First-principles data

| Crystal | Method | Valence-band offset (film minus the substrate) [eV] | Conduction-band offset (film minus the substrate) [eV] |
|---|---|---|---|
| film of tetragonal GeO2 (100) on rhombohedral CdCN2 (01-12) | r2SCAN+rVV10 with HSE06 band edges | -2.02 | -1.87 |
| film of cubic PtP2 (110) on cuprite Cu2O (110) | r2SCAN+rVV10 with HSE06 band edges | 0.195 | 0.000584 |